Simulation summary

Formula & Space group & System & Functional & Remark & Result \\
\hline
Si$_2$Cl$_6$ adsorbate on the Si termination of Mo$_3$Si(110) with an existing PF$_3$ adlayer (3.0 PF$_3$ nm⁻²) & - & 1.35 nm² surface supercell & rev-vdW-DF2 & - & net adsorbate charge (Bader partitioning of the electron density) 0.02 e; ΔΦ$_{ads}$ -0.13 eV; largest harmonic frequency of the adsorbed species 580 cm⁻¹ \\
gaseous SiCpH & - & name: (cyclopentadienyl)hydridosilicon & binary-encounter-Bethe (BEB) theory on G0W0 levels//ωB97X-D3(BJ) & not checked against measurements & electron impact energy at maximum σ$_{ion}$ 65 eV \\
an O vacancy near the interface of SiO2 on Si(001) & - & 0.0 Å into the Si from interface 1, total charge 0, reaction: Si-Si + NH3 → Si-NH2 + H-Si & r2SCAN & one path at one site in one model; the bonds that change differ from those named; may include a change elsewhere in the stack; more than one step, with one saddle converged; not checked against measurements & relative energy of the transition state (zero: separated neutral site and NH$_3$ gas molecule) 1.69 eV \\
tetragonal molybdenum disilicide (MoSi$_2$) & I4/mmm & Si vacancy & PBEsol + dilute-defect thermodynamics with r2SCAN vibrations & the same calculation in r2SCAN missed its lab check on diffusion in compounds; may not be converged with the cell's size & base-10 logarithm of the equilibrium number of defects per lattice site at 400 °C in the stoichiometric compound -16.8; lg c$_d$ at thermal equilibrium, 400 °C, +0.2 at.% Mo off stoichiometry, c$_d$ per lattice site -6.7; lg c$_d$ at thermal equilibrium, 400 °C, +0.2 at.% Si off stoichiometry, c$_d$ per lattice site -24.1 \\
cubic yttrium(III) oxide & Ia$\bar{3}$ & substitutional Zr impurity at the Y site next to a substitutional Ca impurity at the Y site, charge -1, spin 1/2, on the Y site with 6 O at a mean 2.28 Å and the Y site with 6 O at a mean 2.28 Å, about C1 symmetry, nucleus: Zr with 6 O at 2.14 to 2.29 Å, part of the defect and with the most spin & DD-PBE0 on HSE06 geometries & hardly checked against measurements for such a metal; the isotropic part is numerically unsure by about 3 MHz; the isotropic part lacks core polarization & isotropic ⁹¹Zr HFCC -14.6 MHz \\
Ge(100)-(2×1):H (one H on each dimer atom) after adsorbing 3.1 HCl per nm² & - & surface unit cell of 1.28 nm² & r2SCAN+rVV10 & a rebuilt layer, which a real surface needn't reach & mean Bader charge before modification of surface Ge bonded to 1 H of the added atoms 0.15 e; mean atoms-in-molecules (AIM) Bader charge after the modification for surface Ge having 1 added H in its coordination shell 0.48 e; mean interatomic distance, prior to modification, along the Ge–Ge back bonds that stay intact, for surface Ge binding 1 added H 2.453 Å; final mean length of surviving Ge–Ge back bonds at surface Ge coordinated by 1 added H 2.430 Å \\
MoO$_2$I$_2$* → MoOI$_2$* + O* on Mo(321) already carrying 7.2 × 10¹⁴ CH$_3$/cm² & - & 1.11 nm² surface supercell & RPBE//rev-vdW-DF2 & the layer rearranges into a higher form than its reference, and a lower one may exist; the saddle has no imaginary mode on a rigid slab; the search may have missed a lower arrangement of the layer & intrinsic activation energy of the surface step, from the adsorbed reactant 0.71 eV \\
near-interface H interstitial in the m-ZrO$_2$(001)/a-SiO$_2$ stack & - & d = 0.1 Å from interface 1 into a-SiO$_2$, bonding: 1 O (q = +1), 1 Si + 1 Zr (q = -1) & TASK & one site in one model; shallow levels aren't counted & stable charge state with the Fermi level at the VBM of monoclinic ZrO$_2$ 1 e; stable charge state at E$_F$ = E$_{CBM}$ of monoclinic ZrO$_2$ -1 e \\
HfZrO4 & P21 & Pt on Hf's site, an ordered alloy & HSE06 & a charge may not be stable; the carriers may be the host's own & highest stable charge state 2 e \\
tetragonal (P42/nmc) Hf0.75Zr0.25O2 with Ti on 3.12% of the cation sites & - & stress-free, one quasi-random Hf23Zr8TiO64 cell & r2SCAN+rVV10 & - & average effective coordination number of Ti 4.1; average bond length of Ti 1.879 Å; average effective coordination number of Hf 6.6; average bond length of Hf 2.136 Å; average effective coordination number of Zr 6.7; average bond length of Zr 2.153 Å \\
a-GaZnO (Ga:Zn = 2:1) & - & O atom (of a hydroxyl; neighbours Ga at 1.93 Å (which has 5 O), Zn at 2.08 Å (5 O), Zn at 2.16 Å (5 O); H at 0.973 Å; 0.97 Å from the defect) at interstitial H (charge +1; as a hydroxyl; nearest metals Zn at 2.4 Å, Ga at 2.4 Å, Ga at 2.5 Å, Zn at 2.6 Å and Ga at 2.7 Å), 1 eV smearing, energy calibration from the experimental ZnO peak position & r2SCAN with half a core hole & such values missed their lab check; a learned potential made the glass & X-ray absorption onset E$_{onset}$ at the O K edge (0.25 Mb criterion) 534.58 eV; intensity-weighted mean energy of the O K-edge absorption (528–548 eV) 540.16 eV; photon energy of the 1st of 2 absorption maxima at the oxygen K edge 538.3 eV; absorption peak position E$_{peak}$ at the O K edge (peak 2 of 2) 540.5 eV \\
zincblende Al$_{0.75}$Sc$_{0.25}$N containing substitutional Si (8.33 at.%, cation basis) and C (8.33 at.%, anion basis) & - & cell and ions relaxed to zero stress, single Al$_{32}$Sc$_{12}$Si$_4$C$_4$N$_{44}$ SQS cell & r2SCAN+rVV10 & not checked against measurements & a-axis length 4.489 Å \\
gaseous CH3CF2 & - & name: 1,1-difluoroethyl radical & binary-encounter-Bethe (BEB) theory on G0W0 levels//ωB97X-D3(BJ) & this method missed its lab check & σ$_{max}$ (total electron-impact ionization) 6.89 Å² \\
dissociation step *CCHCCH(O)CH$_2$CH$_2$CC → *CCCH$_2$CH$_2$CH(C)O + *CHC on the (100) facet of Ir & - & - & optB88-vdW//rev-vdW-DF2 & not checked against measurements & reaction energy E$_{rxn}$, non-interacting separate adsorbates 0.09 eV \\
Hf$_{0.25}$Zr$_{0.75}$O$_2$, tetragonal, S.G. P42/nmc, 6.25% of cation sites occupied by Si & - & cell and ions relaxed to zero stress, single Zr$_{23}$Hf$_7$Si$_2$O$_{64}$ SQS cell & PBEsol & the same calculation in r2SCAN+rVV10 missed its lab check; the tetragonal cell is distorted, and is tetragonal only on average & one third of the trace of the static dielectric tensor at fixed strain 49.5; smallest principal component of the clamped static dielectric tensor 21.0; intermediate principal clamped static permittivity ε^S 52.2; largest principal static relative permittivity ε^S 75.4 \\
polar orthorhombic (Pca21) HfO$_2$ with Sc on 9.38% of the cation sites and V on 9.38% of the cation sites & - & no applied stress, one quasirandom Hf$_{26}$Sc$_3$V$_3$O$_{64}$ supercell, lowest-energy route found for polarity inversion of 32 f.u., path unconstrained & r2SCAN+rVV10 & not checked against measurements & ferroelectric switching barrier 26.7 meV per formula unit \\
antimony tritelluride (Sb$_2$Te$_3$) & - & Te recoil, tetradymite structure, 6 bonded Sb neighbours, 140-atom simulation cell, 0 K, lattice from r2SCAN+rVV10, PKA velocity along [0.66 -1 0.34 -0.02], misaligned 48° from the nearest bond direction, straight-line closest approach 0.9 Å to the Te atom 4.2 Å downstream, single MD trajectory after a 15.7 eV recoil & r2SCAN & not checked against measurements & stored energy E$_{stored}$ of the displacement damage after structural relaxation 3.51 eV \\
beta-Si3N4 & P63/m & Pb on Si's site, neutral, 1e20 defects/cm³, averaged over directions & HSE06 (partly with r2SCAN force constants) + T-matrix and Boltzmann transport & the same calculation in r2SCAN missed its lab check; this method makes the pure crystal's conductivity far too high & LTC at 300 K with the defect modelled solely by its mass difference ΔM 65.1 W/(m K); lattice thermal conductivity κ$_L$ at 300 K including only the force-constant perturbation of the defect 101 W/(m K) \\
reconstructed variant of F-bearing amorphous Al$_2$O$_3$ & - & one impact of a neutral 25 eV Ar atom, target at 0 K, bombarded at normal incidence, line of incidence 1.32 Å from F (0.7 Å above the surface) and 1.45 Å from Al (0.5 Å deep), depth zero at the highest host atom, negative on the vacuum side & r2SCAN molecular dynamics & one trajectory, not a mean; a learned potential made the glass & distance of the incident particle from the nearest target atom 1.2 fs into the simulation 3.22 Å; distance of the incident particle from the nearest target atom 7.1 fs into the simulation 2.64 Å; distance of the incident particle from the nearest target atom 13 fs into the simulation 2.13 Å; distance of the incident particle from the nearest target atom 19 fs into the simulation 1.81 Å; distance of the incident particle from the nearest target atom 25.5 fs into the simulation 1.95 Å; distance of the incident particle from the nearest target atom 32.5 fs into the simulation 1.94 Å \\
amorphous InGaZnO_x (In/Ga/Zn molar ratio 2/1/3) & - & O atom (neighbours Ga at 1.86 Å (which has 4 O), Zn at 1.96 Å (4 O), Zn at 2.05 Å (4 O), In at 2.26 Å (6 O)), undefected host, quenched structure no. 3 & HSE06 ΔSCF on r2SCAN geometries & not checked against measurements; a learned potential made the glass & O 1s core-level binding energy shift relative to the O average in the defect-free film 0.62 eV \\
alpha-quartz silicon dioxide & P3$_2$21 & substitutional Sn impurity at the Si site next to a substitutional S impurity at the O site, charge -1, spin 1/2, about C1 symmetry, nucleus: O with 1 Si at 1.59 Å and 1 Sn at 2.01 Å, 2.01 Å from the atom with the most spin & HSE06 & - & ¹⁷O A$_{iso}$ -111 MHz; axial component of the ¹⁷O hyperfine tensor, (A∥ − A$_{iso}$)/2 -24.6 MHz; quadrupolar coupling constant χ of oxygen-17 3.79 MHz; EFG asymmetry parameter η 0.79; Voronoi atomic spin population ρ 0.153 electrons; s-projected spin magnetization within the atom's PAW sphere 0.013 electrons \\
cubic niobium mononitride (NbN) & Fm$\bar{3}$m & relaxed (110)[1$\bar{1}$0] shear, constant hydrostatic P = 4 GPa, stress and strain measured from the pressurized state & r2SCAN & in r2SCAN the structure is unstable, or nearly so, even before it's strained & Cauchy shear stress τ under 1.4% shear deformation 4.08 GPa; Cauchy shear stress τ under 3.5% shear deformation 9.60 GPa; Cauchy shear stress τ under 7% shear deformation 17.8 GPa; Cauchy shear stress τ under 10.5% shear deformation 24.0 GPa; Cauchy shear stress τ under 14% shear deformation 27.2 GPa; Cauchy shear stress τ under 17.5% shear deformation 27.9 GPa \\
reaction Cu(Me-amd)* → Cu(CH3NC(CH3)NCH2)* + H* on Al-terminated θ-CuAl2(001) precovered with 2.7 CH3CH(CH2)CH3 per nm² & - & 1.46 nm² cell, Me-amd: N,N'-dimethylacetamidinate & harmonic transition-state theory on RPBE//rev-vdW-DF2 & the surface itself rearranges; the layer rearranges into a higher form than its reference, and a lower one may exist; the search may have missed a lower arrangement of the layer; may be too fast, as any rise to the separated fragments isn't counted & log10(k$_1$/s⁻¹), forward step, T = 200 °C -1.3; log10(k$_1$/s⁻¹), forward step, T = 300 °C 1.1; log10(k$_1$/s⁻¹), forward step, T = 400 °C 2.7; common logarithm of the reaction probability per surface collision from the gas phase at 300 °C, layer blocking not included 0.0 \\
pristine MgO(100) & - & one impact of a neutral 15 eV Ar atom, incident along the normal, aimed at a point 0.1 Å from the middle of the widest gap between the top atoms, on a line that passes 1.40 Å from O at the top and 1.45 Å from Mg at the top, slab at 0 K, depths below the host's highest atom, negative above it & r2SCAN molecular dynamics & one trajectory, not a mean & projectile depth at 74 fs -0.80 Å; projectile depth at 107 fs -1.45 Å; projectile depth at 125 fs -2.16 Å; projectile depth at 138.7 fs -2.82 Å; projectile depth at 151.8 fs -3.47 Å; projectile depth at 164.9 fs -4.11 Å \\
zincblende SiGe & - & substitutional Ta impurity at the Si site, an ordered alloy, charge 0, spin 1/2, about D2d symmetry, nucleus: Si with 4 Ge at 2.40 Å, 3.95 Å from the atom with the most spin, mean of 4 alike & DD-PBE0 on HSE06 geometries & - & Voronoi atomic spin population ρ -0.001 electrons \\
aqueous oxidation of the Si-P bond of SiH2(OH)-PH2 (a cluster model of phosphorus-doped silicon) by H2O2 with HCl & - & 3 more explicit waters, c(etchant) = 1 mol/L, etchant preassembled, oxidation in multiple steps & B3LYP-D4/C-PCM & this method missed its lab check & Gibbs energy change at 25 °C on going from the structure at the foot of the ωB97M-V barrier to the one at its top 79.8 kJ/mol \\
initially unpassivated tantalum (110) surface with chlorine adsorbed to an areal density of 3.3 atoms/nm² & - & surface unit cell of 0.92 nm² & rev-vdW-DF2//r2SCAN+rVV10 & r2SCAN+rVV10 missed its lab check on level shifts & work function Φ 4.51 eV; Δφ vs. the unmodified surface -0.42 eV \\
wz-CdSe (P6_3mc) with 1.39% Br substitution on the Se sublattice, 2.4×10²⁰ cm⁻³ & - & ordered neutral dopants, r2SCAN+rVV10 lattice parameters of the pristine host, spin-orbit coupling neglected & LAK on r2SCAN geometries & not checked against measurements & E$_F$ − E$_C$ (undoped host with the same number of electrons in jellium) 0.740 eV \\
reaction TiCpCl3* → Ti(cyclo[CCHCHCHCH])Cl3* + H* on Al-terminated γ-TiAl(110) precovered with 5.8 C2H5 per nm² & - & 1.37 nm² surface supercell & harmonic transition-state theory on r2SCAN+rVV10//rev-vdW-DF2 & the same calculation in rev-vdW-DF2 missed its lab check on clean surfaces' barriers; the surface itself rearranges; may include a further rebuilding of the surface; the slab's lower magnetic state isn't used; may be too fast, as any rise to the separated fragments isn't counted & log10(k$_1$/s⁻¹), forward step, T = 200 °C -16.1; log10(k$_1$/s⁻¹), forward step, T = 300 °C -11.2; log10(k$_1$/s⁻¹), forward step, T = 400 °C -7.8; common logarithm of the reaction probability per surface collision from the gas phase at 300 °C, layer blocking not included -23.5 \\
amorphous InGaZnO_x (In/Ga/Zn molar ratio 2/1/1) & - & Zn atom (bonded to 6 O; 3.93 Å from the defect) at an O vacancy holding one H (charge -1; as H on metal; the missing O was bonded to 3 In and 1 Zn; nearest metals In at 1.8 Å, In at 2.1 Å, Zn at 2.2 Å, In at 2.3 Å and Ga at 3.2 Å) & LAK on r2SCAN geometries & such values missed their lab check; a learned potential made the glass; it may ionize in a larger cell; metals trap two of the electrons, and in HSE06 such forms are almost never as stable as charge +1; the sign means little, as η is near 1 & ⁶⁷Zn quadrupole coupling C_Q (eQV_zz/h) -13.5 MHz \\
gas-phase ligand exchange between SiF$_4$ and BBr$_3$ to form SiBrF$_3$ and BBr$_2$F & - & - & PW6B95-D3(BJ)//ωB97X-D3(BJ) & not checked against measurements & singlet TS enthalpy relative to isolated reactants (T = 298 K) 109.6 kJ/mol \\
amorphous InGaZnO_x (In/Ga/Zn molar ratio 3/2/1) & - & In atom (bonded to 6 O; 3.92 Å from the defect) at interstitial H (charge -1; as H on metal; nearest metals Zn at 1.8 Å, In at 1.8 Å, In at 2.7 Å, Zn at 3.3 Å and Zn at 3.3 Å) & LAK on r2SCAN geometries & such values missed their lab check, which had only other elements; a learned potential made the glass; usually not the lowest form at this charge & C_Q(¹¹⁵In) -316 MHz \\